Computed values

1. orthorhombic MoSbO<sub>4</sub> (Pna2<sub>1</sub>), u: 1.3, j: 0.3, bands: r2scan, kelvin: 600: r2SCAN+DMFT on the frontier bands at 600 K with U = 1.3 eV instantaneous local magnetic moment along one axis from DMFT on the frontier bands 0.98 μ_B